Within HSE06, Ag2CuPS4 in I-4 is found to have a computed band gap of 2.38 eV.
In the lab, CaO2 (I4/mmm) shows a formation enthalpy of -157.5 kcal/mol. Within r²SCAN, CaO2 in Pa-3 is found to have an E_form of -2.14 eV atom⁻¹.
Ge5Sn in P21 was studied in GGA-PBEsol, where its atomic volume equals 21.8 Å3/atom.
Within GGA-PBEsol, orthorhombic Sr₄Ir₂Pt₂CN₃ in #69 is found to have a S-wave velocity of the polycrystalline material of 2.455 km/s and an elastic-constant Debye temperature TD of 308.6 K.
trigonal Zr₃SeTe₅ in #156 (+1.6% equibiaxial strain in (0001)) was studied in r²SCAN+D3(BJ), where its softest optical mode frequency at q = 0 (negative if unstable) equals 19.73 cm^-1.
rhombohedral CoIrSi₄ in #166 was studied in HSE06, where its atomic volume equals 13.7 Å3/atom.
Within r²SCAN, LaAlTe2 in Pm (-2.4% uniaxial strain along [001]) is found to have an E(ε) − E(0) of 5.131 meV atom⁻¹ and a uniaxial stress (tension positive) of -2.357 GPa.
Within HISS, orthorhombic CaMgO₂ in #59 is found to have a computed band gap of 7.05 eV.
Within SG4, MgSc2In in P4/mmm (remark: without LO-TO splitting) is found to have a top zone-centre optical mode of 268 cm^-1.
Within r²SCAN+SOC, orthorhombic Pd₂Cd₅Au in #65 is found to have an atomic volume of 18.1 Å3/atom.
rhombohedral Bi₂Sb₂S₃ in #166 was studied in r²SCAN+D3(BJ) (remark: without LO-TO splitting), where its top zone-centre optical mode equals 251 cm^-1.
tetragonal V₂RhSi₂ in #127 was studied in PET-OMat-S (machine-learned potential), where its bulk modulus K equals 173 GPa.
rhombohedral ScIn₃Se₆ in #146 (lattice fixed to that of ScIn₃S₆) was studied in GGA-PBEsol (remark: doubtful), where its static dielectric constant ε0 equals 20.5.
tetragonal ZrTiAg in #107 (-1% uniaxial strain parallel to [100]) was studied in EAM (force field), where its softest optical mode frequency at q = 0 (negative if unstable) equals 106.8 cm^-1.
Within PET-OMat-S (machine-learned potential), monoclinic ordered Sn₀.₂₅Si₀.₃₇₅Ge₀.₃₇₅ in #8 is found to have a shear modulus (VRH average) of 38.51 GPa, a polycrystalline Young's modulus (Hill) of 94.29 GPa, a frequency of the highest optical mode at Γ in the computed cell of 361.4 cm^-1, a mixing enthalpy with respect to Imm2 SnSi₃ and Imm2 SnGe₃ of 17.38 meV atom⁻¹, an isotropic Poisson ratio (VRH) of 0.224 and an empirical-model Hv of 5.815 GPa.
Within GGA-PBEsol, tetragonal InAl₂P₂As in #119 (lattice fixed to that of InAl₂P₂Sb) is found to have an average nearest-neighbor distance of 2.492 angstrom and a mean bond length between the As site and its 4 nearest neighbours of 2.526 angstrom.
monoclinic In₂B₂O₄SeS in #8 was studied in HSE06, where its computed direct band gap equals 2.328 eV.
monoclinic C₃IN in #11 was studied in HSE06+D3, where its computed band gap equals 4.36 eV.
monoclinic ordered In₀.₅Ga₀.₅Se in #11 was studied in HLE16, where its computed band gap equals 0.75 eV.
rhombohedral LuScCS in #160 was studied in PET-OMat-S (machine-learned potential), where its bulk modulus K equals 116 GPa.
Within rev-vdW-DF2, Mg2Zn3O5 in Imm2 is found to have an E_form of -2.09 eV atom⁻¹.
orthorhombic AgPSe in #62 was studied in HSE06 (remark: doubtful: it includes the strain energy of another functional's geometry), where its E_form equals -0.10 eV atom⁻¹.
trigonal Sn₃PtS₄Se₄ in #156 was studied in rev-vdW-DF2, where its computed direct band gap equals 1.173 eV.
Within GFN1-xTB (tight binding), 3R-MoSe2 in R3m (+1.5% uniaxial strain along [11-20]) is found to have an atomic volume of 20.4 Å3/atom.
SnGeSi2O8 in C2/m was studied in r²SCAN, where its directional harmonic mean hole mass ⟨1/mh*⟩⁻¹ equals 1.334 m₀.
tetragonal Co₄Ni₃Pt₃Cu₂ in #139 was studied in LDA, where its mean density of states in a window of roughly ±0.4 eV centred on EF equals 1.092 states/eV per atom, its degree of spin polarisation around EF equals -51.79 % and its maximum local spin moment equals 1.705 μB.
ZrNH in F-43m was studied in r²SCAN, where its atomic volume equals 10.5 Å3/atom.
Within MACE-MPA-0 (machine-learned potential), tetragonal CoGa₂ in #123 (+2% equibiaxial strain in (110)) is found to have an atomic volume of 15.1 Å3/atom.
cubic TiV₂Mo in #216 was studied in PET-OMat-S (machine-learned potential), where its E_form equals -0.01 eV atom⁻¹.
Within DD-RSH-CAM, In3GaTe2SeS in Cm (+6.75% shear strain between [001] and [010]) is found to have a computed band gap of 1.45 eV.
orthorhombic ordered Zn₀.₅Mg₀.₅O in #59 was studied in GGA-PBEsol (remark: doubtful: two programs disagree under PBEsol), where its static dielectric constant ε0 equals 16.0.
Within GGA-PBEsol, orthorhombic Ba₅P₄ in #64 is found to have an E_form of -1.09 eV atom⁻¹.